RbKPtI6 (space group F-43m)
functional: DFT-PBE
remark: doubtful: the gap is so narrow that the bands may be inverted
hole mass (harmonic mean over directions): 0.736 m_e

Al3P2As (space group Pmm2), +3.6% shear strain between [001] and [100]
functional: DFT-r2SCAN
hole mass (harmonic mean over directions): 0.339 m_e

Cd3F2Br2Cl2 (space group Fmmm)
functional: DFT-PBE
remark: doubtful
hole mass (harmonic mean over directions): 2.916 m_e

Ba2ZrPbO6 (space group P4/mmm)
functional: DFT-PBE
remark: doubtful
hole mass (harmonic mean over directions): 1.203 m_e

PbGeSiN4 (space group #6), at the lattice parameters of SnGeSiN4
functional: DFT-PBE
remark: doubtful
hole mass (harmonic mean over directions): 1.360 m_e

alumotantite (TaAlO4)
functional: DFT (LDA)
hole mass (harmonic mean over directions): 1.422 m_e

ZnBe2Cl6 (space group #21)
functional: DFT-PBEsol
remark: doubtful
hole mass (harmonic mean over directions): 2.811 m_e

ordered In0.25Al0.75N (space group #8), uniaxial [010] strain of -3%
functional: LAK
remark: doubtful
hole mass (harmonic mean over directions): 1.056 m_e